Simulation summary

Y6Cd2AlIn3 in I4mm by PET-MAD-S 1.6 (machine-learned potential) → lowest zone-centre optic mode frequency (negative when imaginary) 47.66 cm-1
orthorhombic PbGe₅SiC in No. 25 by PET-OMAD-S (machine-learned potential) → Voigt–Reuss–Hill shear modulus 37.47 GPa, Hill Young's modulus E_H 95.47 GPa, Γ-point frequency of the computational cell's topmost phonon branch 581.1 cm-1, mixing enthalpy with respect to Pmm2 PbGe₅Si₂ and Pmm2 PbGe₅C₂ 33.33 meV atom⁻¹, Poisson's ratio (Voigt–Reuss–Hill average) 0.274, longitudinal sound velocity v_l (polycrystalline) 4.448 km s⁻¹
KHCl2 in R-3m by WC → formation energy per atom -1.3 eV atom⁻¹
tetragonal AlZr₂Sc in No. 119 by LDA → density of states within about 0.2 eV of the Fermi energy 0.717 states/eV per atom, average Fermi velocity 2.686 10⁵ m/s
Cd2Mg3S2Te3 in R3m, +1% biaxial strain in the (0001) plane by r²SCAN → lowest zone-centre optic mode frequency (negative when imaginary) 24.83 cm-1
rhombohedral Pb₃SiO₆ in No. 148 by r²SCAN → cell volume per atom 12 Å^3/atom
monoclinic RhTa₅ in No. 12 by PET-OMat-S (machine-learned potential) → Voigt–Reuss–Hill shear modulus 69.80 GPa, Hill Young's modulus E_H 188.2 GPa, Poisson's ratio (Voigt–Reuss–Hill average) 0.348, longitudinal sound velocity v_l (polycrystalline) 4.339 km s⁻¹, S-wave velocity of the polycrystalline material 2.092 km s⁻¹, elastic Debye temperature θ_D 269.8 K
tetragonal lithium thioindate in No. 115 by PET-OMat-S (machine-learned potential) → formation energy per atom -1.0 eV atom⁻¹
rhombohedral LaBaTe₂ in No. 166, (0001)-plane biaxial strain: +1% by r²SCAN (remark: without LO-TO splitting) → highest Γ-point phonon frequency 132 cm-1
tetragonal CoTiSi in No. 129, P = 10 GPa by r²SCAN (remark: without LO-TO splitting) → highest Γ-point phonon frequency 463 cm-1
orthorhombic Ga₂Al₂As₃Sb in No. 38 by OFR2 → cell volume per atom 24 Å^3/atom
tetragonal Al₅AgTaTi in No. 123 by PBEsol → formation energy per atom -0.2 eV atom⁻¹
rhombohedral Sc₂CuO in No. 160, (0001)-plane biaxial strain: +3% by HSE06 → cell volume per atom 15 Å^3/atom
tetragonal NiRh₂MgC in No. 123, biaxially strained by -2.4% in the (110) plane, cell otherwise fixed by OFR2 → density of states within about 0.2 eV of the Fermi energy 0.257 states/eV per atom, strain energy per atom 22.73 meV atom⁻¹, average in-plane stress (σ_xx + σ_yy)/2 (tensile > 0) -12.86 GPa
tetragonal Pt₂YSi₂ in No. 139 by PBEsol → cell volume per atom 17 Å^3/atom
orthorhombic AgSbSe₂S in No. 36 by mBEEF → calculated energy gap 0.2 eV